First-principles data

r²SCAN+rVV10 predicts that a free-standing (001) film of 4 cation layers cut from polar orthorhombic (Pca21) ZrO2 (polar axis c, with 2 × (O replaced by 2 F) on each face per 27 Å² cell, faces named by its polarization as cut) (remark: not checked against measurements; the film left that phase as it relaxed, and what it became depends on the search) has an interplanar spacing of cation planes 1 and 2, indexed from the surface the polarization points toward of 2.822 angstrom, an interplanar spacing of cation planes 2 and 3, indexed from the surface the polarization points toward of 2.349 angstrom and an interplanar spacing of cation planes 3 and 4, indexed from the surface the polarization points toward of 2.823 angstrom.
r²SCAN+rVV10 predicts that a freestanding (111)-oriented monoclinic Hf0.5Zr0.5O2 (P21/c) thin film with a thickness of 6 cation layers (Hf and Zr in alternate planes, bare) (remark: not checked against measurements) has a separation of cation layers 1 and 2 (layer 1 outermost, mean of the two faces) of 2.819 angstrom, a separation of cation layers 2 and 3 (layer 1 outermost, mean of the two faces) of 2.830 angstrom and a separation of cation layers 3 and 4 (layer 1 outermost, mean of the two faces) of 2.830 angstrom.
r²SCAN+rVV10 predicts that a free-standing (100) slab of antipolar orthorhombic (Pbca) HfO2 with 6 cation layers (indexed on a 10.0 × 5.2 × 5.0 Å cell, at +1.5% biaxial strain, bare) (remark: not checked against measurements; it may have no barrier to the lower form; only metastable) has a separation of cation layers 1 and 2 (layer 1 outermost, mean of the two faces) of 2.204 angstrom, a separation of cation layers 2 and 3 (layer 1 outermost, mean of the two faces) of 2.671 angstrom and a separation of cation layers 3 and 4 (layer 1 outermost, mean of the two faces) of 2.254 angstrom.
r²SCAN+rVV10 predicts that a freestanding rutile-type TiO2 (P42/mnm) nanosheet with (001) faces and a thickness of 10 cation layers (2×2 cell, with 4 H2O taken up on each face per 84 Å² cell) (remark: not checked against measurements) has a separation of cation layers 1 and 2 (layer 1 outermost, mean of the two faces) of 1.218 angstrom, a separation of cation layers 2 and 3 (layer 1 outermost, mean of the two faces) of 1.714 angstrom, a separation of cation layers 3 and 4 (layer 1 outermost, mean of the two faces) of 1.273 angstrom, a separation of cation layers 4 and 5 (layer 1 outermost, mean of the two faces) of 1.671 angstrom and a separation of cation layers 5 and 6 (layer 1 outermost, mean of the two faces) of 1.291 angstrom.